Calculated properties

HSE06 gives GaAl5P3As3 (space group Pm) a computed largest gap near EF of 2.052 eV and a computed occupied-unoccupied gap of 2.052 eV.

PBEsol gives Zn4SnGeO8 (space group I-4m2) a computed largest gap near EF of 0.882 eV and a computed occupied-unoccupied gap of 0.882 eV.

HSE06 predicts that Cu-site Re (ReCu) in Cu2CdGeTe4 (space group I-42m) (substitution level 1/8) has a computed largest gap near EF of 0.296 eV and a computed occupied-unoccupied gap of 0.000 eV.

MN15 gives Ge-site Ru (RuGe) in chalcopyrite cadmium germanium arsenide (10% Ru doping) (remark: doubtful) a computed largest gap near EF of 1.903 eV and a computed occupied-unoccupied gap of 1.903 eV. Experimentally, undoped CdGeAs2 (chalcopyrite, I-42d) has a band gap of 0.53 eV (298 K).

rSCAN predicts that Sr3Ca3As4P2 (space group P-62m) has a computed largest gap near EF of 0.402 eV and a computed occupied-unoccupied gap of 0.402 eV.

HSE06 predicts that a neutral S vacancy in Sc2MnS4 (space group Fd-3m) (28-atom cell) (remark: not the ground state; doubtful: the moment doesn't fit the electron count, so bands are partly filled on this k-mesh) has a computed largest gap near EF of 1.939 eV, a computed occupied-unoccupied gap of 0.000 eV, a total spin magnetic moment of the cell of 19 Bohr magnetons and a maximum local spin moment of 4.470 Bohr magnetons.

DSH gives Ge-site vanadium in GeSi2O6 (space group C2/c) (substitution level 1/4) (remark: doubtful) a computed largest gap near EF of 7.622 eV.

DD-RSH-CAM predicts that Fe-site Co (CoFe) in calcite-type iron borate (space group R-3c) (substitution level 1/8) (remark: doubtful: the run may have ended in a false, metastable or unconverged electronic or spin state) has a computed largest gap near EF of 4.185 eV, a computed occupied-unoccupied gap of 4.185 eV and a total spin magnetic moment of the cell of 5 Bohr magnetons.

PBEsol+D3(BJ) predicts that ZnN6 (space group C2) has a computed largest gap near EF of 3.576 eV and a computed occupied-unoccupied gap of 3.576 eV.

DD-PBE0 predicts that a neutral vacancy on the Cl sublattice (VCl) in matlockite-type CaFCl (24-atom supercell at +1.2% (001) epitaxial strain) has a computed largest gap near EF of 5.221 eV, a computed occupied-unoccupied gap of 2.262 eV, a total spin magnetic moment of the cell of 1 Bohr magnetons and a maximum local spin moment of 0.024 Bohr magnetons.

mBJ gives Al-site P (PAl) (site 1 of 2) in monocalcium aluminate (space group P2_1/m) (substitution level 1/8) a computed largest gap near EF of 4.569 eV and a computed occupied-unoccupied gap of 4.569 eV.

r2SCAN0 gives CdZn2S2Te (space group P3m1) a computed largest gap near EF of 2.126 eV and a computed occupied-unoccupied gap of 2.126 eV.